Calculated properties

With GGA-PBE, we obtain for SnCdHg4Sr2 [R-3m] a formation energy of -0.40 eV/atom.
Calculations on Ge3S2Te [I4/mmm] with MACE-MPA-0 (machine-learned potential) yield a formation energy of -0.12 eV/atom.
With r²SCAN, we obtain for ScBN2 [Cm] (remark: doubtful: it includes the strain energy of another functional's geometry) a formation energy of -1.28 eV/atom.
With r²SCAN, we obtain for CuGaS2 [Amm2] a formation energy of -0.62 eV/atom.
With PBE+D3(BJ), we obtain for Al2Ga3PAs4 [R3m] a formation energy of -0.38 eV/atom.
Calculations on NbWCSi [R3m] with SevenNet-l3i5 (machine-learned potential) yield a formation energy of -0.27 eV/atom.
With PW91, we obtain for Sn4PbTe5 [I4/mmm] (remark: doubtful: it includes the strain energy of another functional's geometry) a formation energy of -0.30 eV/atom.
With SevenNet-0 (machine-learned potential), we obtain for CuSbOS [R3m] a formation energy of -0.50 eV/atom.